HfVO4 in P2/c, No. 13 was studied in r²SCAN (remark: the magnetic order is undecided), where its magnetization M equals 0.0 μ_B/atom. Sr2Ge2Se5 in P2_1/c, No. 14 was studied in r²SCAN+rVV10, where its magnetization M equals 0.0 μ_B/atom.